First-principles data

At the VASP (PBE) level, a homoepitaxial Al(100) film grown at 0.5 ML/s, 240 K and −2% strain shows a descent barrier of 0.279 eV, a log10 of the islands per cm² of 13.04, a seed left bare at 1 ML of 3.86 % and an atoms swapped into the seed of 0.0 %.